Calculated properties

hexagonal Rb6HgS4 (P63mc, no. 186), Al replacing Hg (Al(Hg)), 1 out of 4 / DFT (r2SCAN) (remark: doubtful: the moment doesn't fit the electron count, so bands are partly filled on this k-mesh) / total spin moment per cell: 0.778 Bohr magnetons / max. atomic spin moment ms: 0.020 Bohr magnetons
orthorhombic Ca2Al2O5 (Ima2, no. 46), Sb replacing Ca (Sb(Ca)), 1 out of 8 / r²SCAN+D3(BJ) / total spin moment per cell: 1 Bohr magnetons
Ga2Al4As5Sb (R3), Ge substituting for Al (next to 4 As), 1 in 16 / DFT (r2SCAN) (remark: doubtful) / total spin moment per cell: 0.500 Bohr magnetons / max. atomic spin moment ms: 0.064 Bohr magnetons
orthorhombic CaV2O5 (Pmmn, no. 59), Nb replacing vanadium (Nb(V)), x_Nb = 12.5% / DFT-PBEsol (remark: not the ground state; doubtful: the moment doesn't fit the electron count, so bands are partly filled on this k-mesh) / total spin moment per cell: 7.57 Bohr magnetons / max. atomic spin moment ms: 0.828 Bohr magnetons